Calculated properties

formula  symmetry  system  theory  remark  E$_{f}$ [eV]
Y$_{5}$SbBi$_{4}$  #71  neutral bismuth monovacancy (site 2 of 2), pure-element reservoirs, 30-atom supercell  r²SCAN  -  3.21
ordered Hg$_{0.5}$Zn$_{0.5}$Te  #21  neutral tellurium-on-zinc antisite defect (site 2 of 2), pure-element reservoirs, 24-atom supercell  GGA-PBEsol  doubtful: it relaxed to a cell whose proportions differ from the given one's by over 8%  2.21
HfTiN  #156  neutral titanium-on-hafnium antisite defect, pure-element reservoirs, 27-atom supercell  PET-MAD-S 1.6 (machine-learned potential)  -  -0.18
BaPd2SnSb  P4/nmm  neutral Sb vacancy, 30-atom cell, from the pure elements  PET-MAD-S 1.6 (machine-learned potential)  -  2.64
Mg$_{14}$YSn  #38  neutral magnesium monovacancy (site 4 of 7), pure-element reservoirs, 32-atom supercell  optB88-vdW  doubtful: it includes the strain energy of another functional's geometry  0.86
Ba6PtAu2Zn  R3  neutral Au vacancy (next to 6 Ba and 1 Pt), 30-atom cell, from the pure elements  GGA-PBEsol  -  1.14
Ag$_{2}$PbSnCl$_{6}$  #146  neutral silver-on-chlorine antisite defect (site 2 of 2), pure-element reservoirs, 30-atom supercell  GGA-PBEsol  -  2.86
IrNiCu$_{2}$Al$_{4}$  #35  neutral copper-on-aluminum antisite defect (site 2 of 3), pure-element reservoirs, 32-atom supercell  r²SCAN+rVV10  -  0.31
Ga3NP2  I-4m2  neutral Ga interstitial, 30-atom cell, from the pure elements  r²SCAN  -  1.61
Sc4BiSe3  Pmmm  neutral Se interstitial, 32-atom cell, from the pure elements  GGA-PBEsol  -  1.68
Sr$_{7}$Pd$_{2}$Ag$_{2}$  #44  neutral strontium monovacancy (next to 3 Ag and 2 Pd), pure-element reservoirs, 33-atom supercell  PET-OMat-S (machine-learned potential)  doubtful: a label or description may not fit the structure that was computed  1.10
Ca$_{2}$Rh$_{4}$AlSi$_{3}$  #115  neutral aluminum monovacancy, pure-element reservoirs, 40-atom supercell  r²SCAN  doubtful  1.36